Calculations on TaAuGa2 in P4/mmm, No. 123 with HSE12 yield a theoretical band-gap energy of 0.00 eV.
With PET-MAD-S 1.6 (machine-learned potential), we obtain for Fr3RbNa2BiAs in P3m1, No. 156 a compression modulus of 11 GPa.
Calculations on Ti4RuZn in P4/mmm with optPBE-vdW yield a DOS near EF (about ±0.2 eV) of 0.715 states/eV per atom.
Calculations on MgV3O8 in C2/m with GGA-PBEsol yield a ΔEf of -2.48 eV per atom.
Calculations on CuCrO2 in P63/mmc (-0.75% biaxial strain in the (0001) plane) with PBEsol+DMFT yield a largest long-lived d-shell local moment in the paramagnetic state of 2.904 μ_B and a largest equal-time local magnetic moment of any d shell of 3.050 μ_B.
Calculations on ilmenite-type zinc metatitanate in R-3, No. 148 (uniaxial [0001] strain of -0.5%) with PET-OMat-S (machine-learned potential) yield an atomic volume of 10.7 Å^3/atom.
With GGA-PBEsol, we obtain for Cs2SnCl2At2 in I4/mmm, No. 139 (external pressure of 2 GPa) an atomic volume of 38.1 Å^3/atom.
With SCAN, we obtain for Ag3P11 in Cm (-3% biaxial strain in the (001) plane) an average electron effective mass of 0.46 m_0.